First-principles data

Compound & Case & Method & Remark & Harmonic frequency ω [cm^-1] \\
\hline
OH-terminated amorphous SiO2 (4.1 OH nm⁻²) & band of the Si-O stretch of OH bonded to Si (mixed with the motion of the slab's own bonds; one mode per cell) at the reacting site before the step O-H* + SiMe3(OEt) → O-SiMe3* + EtOH, in-plane cell area of 1.5 nm² & rev-vdW-DF2 & such values missed their lab check in r2SCAN+rVV10; one small patch, and a learned potential made the glass; less sure, as it couples to atoms that were held & 897 \\